Computed values

| Crystal | Case | Method | Remark | Result |
|---|---|---|---|---|
| NH3 adsorbed on tetragonal MoSi2(110) with mixed Mo/Si termination | - | detailed balance with unit sticking on optB88-vdW//rev-vdW-DF2 | the same calculation in rev-vdW-DF2 missed its lab check on binding energies | base-10 logarithm of the desorption rate constant in s⁻¹ at 200 °C 3.8; base-10 logarithm of the desorption rate constant in s⁻¹ at 300 °C 5.7; base-10 logarithm of the desorption rate constant in s⁻¹ at 400 °C 7.1 |
| polar o-HfO2 (110) (bulk Pmn2_1, free-standing slab, 5 cation layers) | indexed with a = 3.4 Å, b = 5.1 Å, c = 3.8 Å, clean slab biaxially strained by -3% | r2SCAN+rVV10 | not checked against measurements | fraction of the bulk polar displacement present at the slab centre, along the bulk polar direction 107 %; in-plane polar displacement of cations relative to anions at the film centre (magnitude) 0.240 Å; magnitude of the cation off-centring relative to the anions, perpendicular to the surface, at the centre of the film 0.000 Å |